Within r²SCAN+rVV10, Fm-3m Ag(110) on P21/c Ca3WO6(10-1), fit 2 is found to have a closest atomic contact across the interface of 2.20 Å and an interface dipole barrier of 0.458 eV.
Within r²SCAN+rVV10, a CaMg2N2(0001) (P-3m1)/SiC2N4(111) (Pn-3m) junction is found to have a closest atomic contact across the interface of 1.65 Å.
Within r²SCAN+rVV10, a TaB(001) (Cmcm)/CaO(100) (Fm-3m) junction is found to have a closest atomic contact across the interface of 1.98 Å and an interface dipole barrier of 2.71 eV.
Within r²SCAN+rVV10, Fm-3m Ag(100) on Pm-3m ThRh3(100), fit 2 is found to have a closest atomic contact across the interface of 2.81 Å and a contact potential difference of -0.448 eV.
a Ni3Se2(10-11) (R32)/CoO(100) (Fm-3m) junction was studied in r²SCAN+rVV10, where its closest atomic contact across the interface equals 2.63 Å and its interface dipole barrier equals 0.902 eV.
Within r²SCAN+rVV10, a Pt(111) (Fm-3m)/ZnSiN2(100) (Pna21) junction is found to have a closest atomic contact across the interface of 2.07 Å and an interface dipole barrier of 0.598 eV.
Within r²SCAN+rVV10, a TiAl3(101) (I4/mmm)/ZnAl2S4(111) (Fd-3m) junction is found to have a closest atomic contact across the interface of 2.28 Å and an interface dipole barrier of 1.00 eV.
an Al(100) (Fm-3m)/HfSiO4(110) (I41/amd) junction was studied in r²SCAN+rVV10, where its closest atomic contact across the interface equals 1.84 Å and its interface dipole barrier equals 0.300 eV.
Within r²SCAN+rVV10, an Au(111) (Fm-3m)/Cu2SnS3(010) (Cc) junction is found to have a closest atomic contact across the interface of 2.48 Å and an interface dipole barrier of 0.233 eV.
Within r²SCAN+rVV10, R-3m RbPrSe2(10-14) on Pn-3m Cu2O(110) is found to have a closest atomic contact across the interface of 2.21 Å and an interface dipole barrier of -0.473 eV.
Within r²SCAN+rVV10, a FeCo(110) (Pm-3m)/AgCoO2(10-10) (P63/mmc) junction is found to have a closest atomic contact across the interface of 1.86 Å and an interface dipole barrier of -0.195 eV.
a PtSi(100) (Pnma)/Te2SO7(110) (Pmn21) junction was studied in r²SCAN+rVV10, where its closest atomic contact across the interface equals 1.63 Å and its interface dipole barrier equals -0.372 eV.
a LaMg2(100) (Fd-3m)/TaN(11-20) (P-62m) junction was studied in r²SCAN+rVV10, where its closest atomic contact across the interface equals 2.10 Å.
Within r²SCAN+rVV10, a Cu(100) (Fm-3m)/Sr2Ge(001) (Pnma) junction is found to have a closest atomic contact across the interface of 2.54 Å and an interface dipole barrier of 2.39 eV.
Within r²SCAN+rVV10, a Mo(110) (Im-3m)/RbNdO2(10-14) (R-3m) junction is found to have a closest atomic contact across the interface of 1.99 Å and an interface dipole barrier of 3.78 eV.
a NbSe2(0001) (P63/mmc)/Co2MnSi(111) (Fm-3m) junction was studied in r²SCAN+rVV10, where its closest atomic contact across the interface equals 2.20 Å.